Calculations on a (11-20)-oriented surface of FeCo<sub>2</sub>Ni (R3m) (7.4-Å-thick slab) with r²SCAN yield a work function Φ of 4.29 eV.